Computed values

Crystal & Symmetry & Method & Remark & Result \\
\hline
ZnCuBaGe$_2$ & I$\bar{4}$m2 & DFT-r2SCAN & - & density of states within about 0.2 eV of the Fermi energy 0.299 states/eV per atom; shear modulus (VRH average) 42.56 GPa; Hill-averaged Young's modulus 105.1 GPa; single-crystal elastic constant C11 123.4 GPa; single-crystal elastic constant C12 35.72 GPa; single-crystal elastic constant C13 45.59 GPa \\
C$_6$H$_8$N$_2$O$_2$ & P2$_1$/c & r²SCAN+D3(BJ) & - & computed band-gap energy 2.4 eV \\
RbKZnSe & F-43m & DFT-PBEsol & - & shear modulus (VRH average) 9.21 GPa; Hill-averaged Young's modulus 23.48 GPa; single-crystal elastic constant C11 25.46 GPa; single-crystal elastic constant C12 13.33 GPa; single-crystal elastic constant C44 12.19 GPa \\
K2MgCl2I2 & I4/mmm & MACE-MPA-0 (machine-learned potential) & without LO-TO splitting & highest Γ-point phonon frequency 226 cm^-1 \\